{"compound": "AuCdSb", "space_group": "F-43m", "method": "r2SCAN", "share of sunlight that a flat surface absorbs [%]": 44, "plasmonic quality −ε1/ε2 at 300 nm": 0.71, "reflectance at 300 nm [%]": 58, "transmittance of daylight through a film 10 nm thick [%]": 17}